Calculated properties

Si-O bond breaking in SiH(CH3)2-OSiH3 by water attack in aqueous solution, as a cluster model of a silylated oxide or low-k film, adduct-free direct route in pure H₂O, 3 explicit waters in addition to the reactants
functional: ωB97M-V/SMD//B3LYP-D4
remark: this method missed its lab check
electronic energy ΔE of the prereaction complex referenced to the free reactants: -26.2 kJ/mol
electronic energy of the transition state relative to the separated reactants (Si-O forms, Si-O breaks and 4 H transfers): 74.1 kJ/mol
electronic energy change from the isolated reactants to the product complex: -15.0 kJ/mol

wet acid-etch step hydrolysing the Zr-O bond of Zr(OSiH3)2(OH)-OSiH3, a cluster model of Zr silicate, with H3O⁺ in water, 3 extra explicit H2O, [etchant] = 1 M, hydrolysis pathway
functional: ωB97M-V/SMD//B3LYP-D4
remark: this method missed its lab check; includes the metal's uptake of water; the metal may hold too few waters; forms with a further bridge, which can be much lower, were left out
electronic energy ΔE of the prereaction complex referenced to the free reactants: -141.5 kJ/mol
ΔE‡ for Zr–O cleavage relative to separated reactants: -86.7 kJ/mol
electronic energy change from the isolated reactants to the product complex: -102.2 kJ/mol

the aqueous oxidation of the Si-Si bond of SiH3-SiH3 (a cluster model of silicon) by HO2⁻, no further explicit waters, etchant at 1 mol/L, multistep oxidation
functional: ωB97M-V/SMD//B3LYP-D4
remark: this method missed its lab check; with so few waters the separated reactants lie too high, so the etchant seems too reactive
electronic energy ΔE of the prereaction complex referenced to the free reactants: -8.8 kJ/mol
electronic energy of the first saddle point (Si–O bond formation) measured from the separated reactants: -6.9 kJ/mol
electronic energy of the first intermediate relative to the separated reactants (with the bond whole): -51.1 kJ/mol
electronic energy of the second transition state relative to the separated reactants (Si-O forms and Si-O breaks): -24.9 kJ/mol
Eel(INT2, adduct) − Eel(separated reactants): -51.0 kJ/mol
electronic energy of the third transition state relative to the separated reactants (Si-O forms, Si-Si breaks and O-O breaks): -21.2 kJ/mol

HCl attack on a ScCl2(H2O)-NHSc(OH)2(H2O) cluster representing ScN with Sc–N bond rupture in aqueous medium, 3 more waters included explicitly, 1 mol dm⁻³ etchant with its components already associated, metal first takes up the new ligand
functional: ωB97M-V/SMD//B3LYP-D4
remark: this method missed its lab check; includes the metal's uptake of water; the metal may hold too few waters; forms with a further bridge, which can be much lower, were left out
electronic energy ΔE of the prereaction complex referenced to the free reactants: -207.4 kJ/mol
electronic energy of the first saddle point (Sc–Cl bond formation) measured from the separated reactants: -182.0 kJ/mol
ΔEel of the intermediate vs. separated reactants (scissile bond intact, new non-aqua ligand on the metal): -217.9 kJ/mol
ΔE(TS2, Sc–N cleavage + H transfer) vs. separated reactants: -139.6 kJ/mol
electronic energy change from the isolated reactants to the product complex: -250.6 kJ/mol

hydrolysis of the Si–N bond in the silicon nitride cluster model SiF3-NHSiF3 by water in aqueous solution, in neat water with 3 additional explicit waters, associative route
functional: ωB97M-V/SMD//B3LYP-D4
remark: this method missed its lab check
electronic energy ΔE of the prereaction complex referenced to the free reactants: -33.3 kJ/mol
electronic energy of the first saddle point (Si–O bond formation) measured from the separated reactants: -32.3 kJ/mol
electronic energy change from the separated reactants to the first intermediate (adduct): -66.4 kJ/mol
electronic energy of the hydrogen-transfer transition state (TS2) referenced to the infinitely separated reactants: -62.9 kJ/mol
Eel(INT2, adduct) − Eel(separated reactants): -76.2 kJ/mol
ΔE_elec of the third TS (2 H transfers) relative to the isolated reactants: -33.3 kJ/mol

B–N bond cleavage in B(NH2)2–NHB(NH2)2 (cluster model of BN) by aqueous HF, with 3 extra explicit water molecules and 1 M etchant, via an associative route
functional: ωB97M-V/SMD//B3LYP-D4
remark: this method missed its lab check
electronic energy ΔE of the prereaction complex referenced to the free reactants: -62.4 kJ/mol
electronic energy of the first saddle point (B–F bond formation) measured from the separated reactants: -34.6 kJ/mol
electronic energy change from the separated reactants to the first intermediate (adduct): -83.8 kJ/mol
electronic energy of the hydrogen-transfer transition state (TS2) referenced to the infinitely separated reactants: -39.2 kJ/mol
Eel(INT2, adduct) − Eel(separated reactants): -44.1 kJ/mol
electronic energy of the third saddle point (H transfer) relative to the separated-reactant limit: -38.6 kJ/mol

aqueous-phase H2SO5 oxidation of the Si-Si bond in SiF2-Si on a silicon (100) surface modeled by an edge of a ten-atom silicon cage with H termination, 3 more explicit waters, c(etchant) = 1 mol/L, etchant preassembled, oxidation in multiple steps
functional: ωB97M-V/SMD//B3LYP-D4
remark: this method missed its lab check
electronic energy ΔE of the prereaction complex referenced to the free reactants: -26.5 kJ/mol
electronic energy of TS1 (Si–O bond formation and H transfer) relative to the separated reactants: 12.5 kJ/mol
E_elec rel. to isolated reactants (INT, adduct): -4.7 kJ/mol
relative electronic energy of TS2 (Si-O forming, Si-Si breaking, O-O breaking, H transfer) vs. separated reactants: 19.2 kJ/mol
electronic energy change from the isolated reactants to the product complex: -564.0 kJ/mol

the aqueous cleavage of the Si-H bond of Si(CH3)3-H (a cluster model of hydrogen-rich SiC or SiCO) by HF2⁻, 3 further explicit waters, etchant at 1 mol/L, direct path with no adduct
functional: ωB97M-V/SMD//B3LYP-D4
remark: this method missed its lab check
electronic energy ΔE of the prereaction complex referenced to the free reactants: -22.0 kJ/mol
electronic energy of the transition state relative to the separated reactants (Si-F forms, Si-H breaks and H transfer): 53.8 kJ/mol
electronic energy change from the isolated reactants to the product complex: -85.2 kJ/mol

Si-N bond breaking by aqueous NH4⁺/HF2⁻ etchant in the Si nitride model cluster Si(NHSiH3)F2-NHSiH3, reactants plus 3 explicit H2O, preformed etchant complex conc. 1 M, associative mechanism
functional: ωB97M-V/SMD//B3LYP-D4
remark: this method missed its lab check
electronic energy ΔE of the prereaction complex referenced to the free reactants: -27.1 kJ/mol
electronic energy of the first saddle point (Si–F bond formation) measured from the separated reactants: -18.8 kJ/mol
electronic energy change from the separated reactants to the first intermediate (adduct): -65.8 kJ/mol
ΔE_elec of transition state TS2 (2-fold H transfer) vs. separated reactants: -38.7 kJ/mol
Eel(INT2, adduct) − Eel(separated reactants): -77.6 kJ/mol
electronic energy of TS3 (Si–F bond formation) relative to separated reactants: -58.3 kJ/mol

Si-O bond-breaking step in wet etching of SiO2 (modeled by the Si(OH)3-OSi(OSiH3)3 cluster) by liquid water, in neat water with 3 additional explicit waters, associative route
functional: ωB97M-V/SMD//B3LYP-D4
remark: this method missed its lab check
electronic energy ΔE of the prereaction complex referenced to the free reactants: -46.9 kJ/mol
electronic energy of the first saddle point (Si–O bond formation) measured from the separated reactants: -16.0 kJ/mol
electronic energy change from the separated reactants to the first intermediate (adduct): -20.5 kJ/mol
electronic energy of the hydrogen-transfer transition state (TS2) referenced to the infinitely separated reactants: 10.5 kJ/mol
Eel(INT2, adduct) − Eel(separated reactants): 4.2 kJ/mol
electronic energy of the third saddle point (H transfer) relative to the separated-reactant limit: 11.1 kJ/mol

aqueous oxidation of the Si-P bond of Si(OH)3-PH2 (a cluster model of phosphorus-doped silicon) by H2O2, reactants plus 3 explicit H2O, etchant conc. 1 M, multistep oxidative route
functional: ωB97M-V/SMD//B3LYP-D4
remark: this method missed its lab check
electronic energy ΔE of the prereaction complex referenced to the free reactants: -43.8 kJ/mol
electronic energy of TS1 (Si–O bond formation and H transfer) relative to the separated reactants: 15.4 kJ/mol
E_elec rel. to isolated reactants (INT, adduct): 16.2 kJ/mol
electronic energy of the second transition state relative to the separated reactants (P-O forms, Si-P breaks, O-O breaks and 2 H transfers): 48.8 kJ/mol
electronic energy change from the isolated reactants to the product complex: -471.9 kJ/mol

H2O2/HF(aq) oxidation of SiH3-H (Si-H bond), microsolvated by 3 additional waters, 1 M etchant with its components preassociated, oxidation in a single step
functional: ωB97M-V/SMD//B3LYP-D4
remark: this method missed its lab check
electronic energy ΔE of the prereaction complex referenced to the free reactants: -9.8 kJ/mol
electronic energy of the transition state relative to the separated reactants (Si-O forms, H-O forms, Si-H breaks, O-O breaks and 4 H transfers): 98.6 kJ/mol
electronic energy change from the isolated reactants to the product complex: -449.4 kJ/mol

aqueous oxidation of the Si-Si bond of SiH-Si at a corner of a ten-atom cage cut from silicon and capped with H, as on a (111) face (a cluster model of silicon) by H2O2 with F⁻, 3 more explicit waters, c(etchant) = 1 mol/L, etchant preassembled, oxidation in multiple steps
functional: ωB97M-V/SMD//B3LYP-D4
remark: this method missed its lab check
electronic energy ΔE of the prereaction complex referenced to the free reactants: -24.9 kJ/mol
electronic energy of TS1 (Si–O bond formation and 2 H transfers) relative to the separated reactants: 33.0 kJ/mol
electronic energy of the intermediate before bond cleavage, relative to separated reactants: 22.0 kJ/mol
electronic energy of the second transition state relative to the separated reactants (Si-O forms, Si-Si breaks, O-O breaks and 4 H transfers): 52.4 kJ/mol
electronic energy change from the isolated reactants to the product complex: -489.8 kJ/mol

aqueous oxidation of the Si-B bond of SiF3-BH3⁻ (a cluster model of boron-doped silicon) by peracetic acid, reactants plus 3 explicit H2O, etchant conc. 1 M, multistep oxidative route
functional: ωB97M-V/SMD//B3LYP-D4
remark: this method missed its lab check
electronic energy ΔE of the prereaction complex referenced to the free reactants: -30.1 kJ/mol
electronic energy of TS1 (Si–O bond formation and 2 H transfers) relative to the separated reactants: 39.1 kJ/mol
E_elec rel. to isolated reactants (INT, adduct): 31.0 kJ/mol
ΔE_TS2 vs. isolated reactants, B-O formation + Si-B scission + O-O scission + H transfer: 58.0 kJ/mol
electronic energy change from the isolated reactants to the product complex: -506.2 kJ/mol

the aqueous cleavage of the Si-F bond of Si(OH)3-F by OH⁻, 6 further explicit waters, etchant at 1 mol/L, associative path
functional: ωB97M-V/SMD//B3LYP-D4
remark: this method missed its lab check
electronic energy ΔE of the prereaction complex referenced to the free reactants: -101.1 kJ/mol
electronic energy of TS1 (Si–O bond formation and H transfer) relative to the separated reactants: -45.5 kJ/mol
E_elec rel. to isolated reactants (INT, adduct): -107.0 kJ/mol
electronic energy of the silicon–fluorine bond cleavage transition state (TS2) referenced to the infinitely separated reactants: -80.2 kJ/mol
electronic energy change from the isolated reactants to the product complex: -113.4 kJ/mol

Nb–N bond cleavage in NbO(OH)2-NHNbO(OH)2 (a cluster model of an oxidized niobium nitride surface) by H3PO4 in aqueous solution, with 3 extra explicit water molecules and 1 M etchant, route where the new group first attaches to the metal
functional: ωB97M-V/SMD//B3LYP-D4
remark: this method missed its lab check; includes the metal's uptake of water; the metal may hold too few waters; forms with a further bridge, which can be much lower, were left out
electronic energy ΔE of the prereaction complex referenced to the free reactants: -163.9 kJ/mol
electronic energy of the first saddle point (Nb–O bond formation) measured from the separated reactants: -153.1 kJ/mol
ΔE_elec of Int1 (incoming non-aqua ligand coordinated to the metal, bond not yet cleaved) relative to infinitely separated reactants: -168.7 kJ/mol
electronic energy of the hydrogen-transfer transition state (TS2) referenced to the infinitely separated reactants: -140.2 kJ/mol
electronic energy ΔE of intermediate 2 measured from the isolated reactants, with the bond retained and a new non-aqua ligand on the metal: -196.7 kJ/mol
electronic energy of TS3 (Nb-N bond cleavage) relative to the separated reactants: -171.6 kJ/mol

Al-As bond breaking by acid hydrolysis (H3O⁺, aqueous) in the Al(OH)2(H2O)-AsH2 cluster model of AlAs, 3 extra explicit H2O, [etchant] = 1 M, hydrolysis pathway
functional: ωB97M-V/SMD//B3LYP-D4
remark: this method missed its lab check; includes the metal's uptake of water; the metal may hold too few waters
electronic energy ΔE of the prereaction complex referenced to the free reactants: -80.7 kJ/mol
electronic energy of the transition state relative to the separated reactants (Al-As breaks and H transfer): -47.8 kJ/mol
electronic energy change from the isolated reactants to the product complex: -154.5 kJ/mol

Ti–O cleavage reaction TiF3–OSi(OH)3 + H2O2 in water (titanium silicate cluster model, O–O bond unbroken), with 3 extra explicit water molecules and 1 M etchant, route where the new group first attaches to the metal
functional: ωB97M-V/SMD//B3LYP-D4
remark: this method missed its lab check; includes the metal's uptake of water; the metal may hold too few waters; forms with a further bridge, which can be much lower, were left out
electronic energy ΔE of the prereaction complex referenced to the free reactants: -108.8 kJ/mol
electronic energy of the first saddle point (Ti–O bond formation) measured from the separated reactants: -77.6 kJ/mol
ΔE_elec of Int1 (incoming non-aqua ligand coordinated to the metal, bond not yet cleaved) relative to infinitely separated reactants: -105.6 kJ/mol
electronic energy of the hydrogen-transfer transition state (TS2) referenced to the infinitely separated reactants: -69.5 kJ/mol
electronic energy ΔE of intermediate 2 measured from the isolated reactants, with the bond retained and a new non-aqua ligand on the metal: -73.1 kJ/mol
electronic energy of the third saddle point (H transfer) relative to the separated-reactant limit: -72.9 kJ/mol

joint attack of HF and H3O⁺ on SiF3-OHf(OH)3 (a cluster representing hafnium silicate) that breaks the Si–O bond in water, reactants plus 3 explicit H2O, preformed etchant complex conc. 1 M, associative mechanism
functional: ωB97M-V/SMD//B3LYP-D4
remark: this method missed its lab check; includes the metal's uptake of water; the metal may hold too few waters; forms with a further bridge, which can be much lower, were left out
electronic energy ΔE of the prereaction complex referenced to the free reactants: -155.9 kJ/mol
electronic energy of the first saddle point (Si–F bond formation) measured from the separated reactants: -147.5 kJ/mol
electronic energy change from the separated reactants to the first intermediate (adduct): -180.1 kJ/mol
ΔE_elec of transition state TS2 (2-fold H transfer) vs. separated reactants: -138.7 kJ/mol
Eel(INT2, adduct) − Eel(separated reactants): -158.9 kJ/mol
electronic energy of TS3 (Si–O bond formation) relative to separated reactants: -148.0 kJ/mol

breaking of the silicon–germanium bond of SiH(OH)2-GeH3, a cluster mimicking SiGe, by the F⁻ anion with the NH4⁺ cation in water, reactants plus 3 explicit H2O, preformed etchant complex conc. 1 M, associative mechanism
functional: ωB97M-V/SMD//B3LYP-D4
remark: this method missed its lab check
electronic energy ΔE of the prereaction complex referenced to the free reactants: -54.0 kJ/mol
electronic energy of the first saddle point (Si–F bond formation) measured from the separated reactants: -29.8 kJ/mol
electronic energy change from the separated reactants to the first intermediate (adduct): -45.9 kJ/mol
electronic energy of the silicon–germanium bond cleavage transition state (TS2) referenced to the infinitely separated reactants: -37.6 kJ/mol
electronic energy of the second intermediate (bond cleaved, new group on the central atom) relative to the separated reactants: -56.7 kJ/mol
electronic energy of the third saddle point (H transfer) relative to the separated-reactant limit: -36.5 kJ/mol

H3PO4 attack on a Si(OH)2F-OSiH3 cluster representing SiO2 with Si–O bond rupture in aqueous medium, with 4 extra explicit water molecules and 1 M etchant, via an associative route
functional: ωB97M-V/SMD//B3LYP-D4
remark: this method missed its lab check
electronic energy ΔE of the prereaction complex referenced to the free reactants: -54.1 kJ/mol
electronic energy of the first saddle point (Si–O bond formation) measured from the separated reactants: -30.2 kJ/mol
E_elec rel. to isolated reactants (INT, adduct): -47.2 kJ/mol
ΔE(TS2, Si–O cleavage + H transfer) vs. separated reactants: -6.7 kJ/mol
electronic energy change from the isolated reactants to the product complex: -26.8 kJ/mol

the aqueous cleavage of the Si-O bond of SiF3-OSi(OH)3 (a cluster model of SiO2) by water (helped by acetic acid), 3 further explicit waters, etchant at 1 mol/L, associative path
functional: ωB97M-V/SMD//B3LYP-D4
remark: this method missed its lab check
electronic energy ΔE of the prereaction complex referenced to the free reactants: -53.9 kJ/mol
electronic energy of the first saddle point (Si–O bond formation) measured from the separated reactants: -52.7 kJ/mol
electronic energy change from the separated reactants to the first intermediate (adduct): -68.1 kJ/mol
electronic energy of TS2 (Si–O bond formation) relative to separated reactants: -48.3 kJ/mol
Eel(INT2, adduct) − Eel(separated reactants): -78.8 kJ/mol
ΔE_elec of the third TS (2 H transfers) relative to the isolated reactants: -39.9 kJ/mol

Si-Si scission by HF2⁻(aq) (Si model cluster: Si(SiH3)(OH)2-SiH3), with 1 more explicit water and 1 M etchant, adduct-forming associative path
functional: ωB97M-V/SMD//B3LYP-D4
remark: this method missed its lab check; with so few waters the separated reactants lie too high, so the etchant seems too reactive
electronic energy ΔE of the prereaction complex referenced to the free reactants: -48.9 kJ/mol
electronic energy change from the separated reactants to the first intermediate (adduct): -38.8 kJ/mol
TS2 electronic energy referenced to the free reactants (Si-Si bond-breaking step): -7.4 kJ/mol
electronic energy of the second intermediate (bond cleaved, new group on the central atom) relative to the separated reactants: -21.3 kJ/mol
ΔE_elec of the third TS (2 H transfers) relative to the isolated reactants: -10.3 kJ/mol
electronic energy change from the isolated reactants to the product complex: -160.3 kJ/mol

acidic Sn–N hydrolysis of Sn(OH)3-NHSn(OH)3 (oxidized Sn nitride surface cluster) with H3O⁺(aq), 3 extra explicit H2O, [etchant] = 1 M, hydrolysis pathway
functional: ωB97M-V/SMD//B3LYP-D4
remark: this method missed its lab check; includes the metal's uptake of water; the metal may hold too few waters; forms with a further bridge, which can be much lower, were left out
electronic energy ΔE of the prereaction complex referenced to the free reactants: -200.8 kJ/mol
electronic energy change from the isolated reactants to the product complex: -220.6 kJ/mol

Si-Ge bond-breaking step in wet etching of SiGe (modeled by the Si(GeH3)(OH)2-GeH3 cluster) by liquid water, no additional explicit H2O molecules, 1 mol/L etchant, direct route without an adduct
functional: ωB97M-V/SMD//B3LYP-D4
remark: this method missed its lab check
electronic energy ΔE of the prereaction complex referenced to the free reactants: -22.1 kJ/mol
electronic energy of the transition state in which Si-O forms, Si-Ge breaks and one H is transferred, measured from the separated reactants: 91.0 kJ/mol
electronic energy change from the isolated reactants to the product complex: -108.5 kJ/mol

H3PO4 attack on a WO2(OH)-OWO2OH cluster representing WO3 with W–O bond rupture in aqueous medium, with 6 extra explicit water molecules and 1 M etchant, route where the new group first attaches to the metal
functional: ωB97M-V/SMD//B3LYP-D4
remark: this method missed its lab check; includes the metal's uptake of water; the metal may hold too few waters; forms with a further bridge, which can be much lower, were left out
electronic energy ΔE of the prereaction complex referenced to the free reactants: -139.9 kJ/mol
electronic energy of the first saddle point (W–O bond formation) measured from the separated reactants: -120.2 kJ/mol
ΔEel of the intermediate vs. separated reactants (scissile bond intact, new non-aqua ligand on the metal): -146.7 kJ/mol
electronic energy change from the isolated reactants to the product complex: -137.2 kJ/mol

aqueous oxidation of the Si-Ge bond of Si(OH)-Ge at a corner of a ten-atom cage cut from silicon and capped with H, as on a (111) face, with Si elsewhere (a cluster model of SiGe) by peracetic acid, reactants plus 3 explicit H2O, etchant conc. 1 M, multistep oxidative route
functional: ωB97M-V/SMD//B3LYP-D4
remark: this method missed its lab check
electronic energy ΔE of the prereaction complex referenced to the free reactants: -46.0 kJ/mol
electronic energy of TS1 (Si–O bond formation and H transfer) relative to the separated reactants: 6.6 kJ/mol
E_elec rel. to isolated reactants (INT, adduct): -1.7 kJ/mol
relative electronic energy of TS2 (Ge-O forming, Si-Ge breaking, O-O breaking) vs. separated reactants: 23.3 kJ/mol
electronic energy change from the isolated reactants to the product complex: -488.5 kJ/mol

cleavage of the SiH(OH)-Si back bond (the Si-Si bond) by water with H3PO4 as helper on an edge of a ten-atom Si cluster capped with H, representing a Si(100) face, in aqueous solution, with 3 extra explicit water molecules and 1 M etchant, via an associative route
functional: ωB97M-V/SMD//B3LYP-D4
remark: this method missed its lab check
electronic energy ΔE of the prereaction complex referenced to the free reactants: -55.1 kJ/mol
electronic energy of TS1 (Si–O bond formation and 2 H transfers) relative to the separated reactants: 25.0 kJ/mol
electronic energy change from the separated reactants to the first intermediate (adduct): 22.7 kJ/mol
TS2 electronic energy referenced to the free reactants (Si-Si bond-breaking step): 30.5 kJ/mol
electronic energy of the second intermediate (bond cleaved, new group on the central atom) relative to the separated reactants: 23.6 kJ/mol
ΔE_elec of the third TS (2 H transfers) relative to the isolated reactants: 35.8 kJ/mol

H2O2/F⁻-mediated oxidation of the Ge-Ge bond of Ge(GeH3)3-GeH3 (cluster model for Ge) in water, microsolvated by 3 additional waters, 1 M etchant with its components preassociated, oxidation in a single step
functional: ωB97M-V/SMD//B3LYP-D4
remark: this method missed its lab check
electronic energy ΔE of the prereaction complex referenced to the free reactants: -29.0 kJ/mol
electronic energy of the transition state relative to the separated reactants (2 Ge-O bonds form, Ge-Ge breaks, O-O breaks and H transfer): 110.8 kJ/mol
electronic energy change from the isolated reactants to the product complex: -366.2 kJ/mol

HO2⁻ attack on the Ti-N bond of TiF3-NH2 in water, with the O-O bond of HO2⁻ kept intact (cluster model of an oxidised Ti nitride surface), with 3 extra explicit water molecules and 1 M etchant, route where the new group first attaches to the metal
functional: ωB97M-V/SMD//B3LYP-D4
remark: this method missed its lab check; includes the metal's uptake of water; the metal may hold too few waters
electronic energy ΔE of the prereaction complex referenced to the free reactants: -232.3 kJ/mol
electronic energy of the first saddle point (Ti–O bond formation) measured from the separated reactants: -195.8 kJ/mol
ΔEel of the intermediate vs. separated reactants (scissile bond intact, new non-aqua ligand on the metal): -215.5 kJ/mol
electronic energy of the titanium–nitrogen bond cleavage transition state (TS2) referenced to the infinitely separated reactants: -190.1 kJ/mol
electronic energy change from the isolated reactants to the product complex: -245.4 kJ/mol